Simulation summary

low-density a-InGaZnO<sub>4</sub> model with ρ = 5.53 g·cm⁻³, O atom (bonded to 1 In and 2 Ga at 1.84 to 2.18 Å) (the lower in coupling of 2 such), defect-free, quenched sample 4 / r²SCAN (remark: such values missed their lab check; a learned potential made the glass) / quadrupole coupling C_Q of ¹⁷O: 5.31 MHz / field-gradient asymmetry η: 0.23